[r2SCAN meta-GGA] Al4Ge3O12 (space group P2/m, No. 10): shear modulus = 116 GPa, Young's modulus = 292 GPa
[r2SCAN meta-GGA] CsAu5 (space group P6/mmm): shear modulus = 21 GPa, Young's modulus = 58 GPa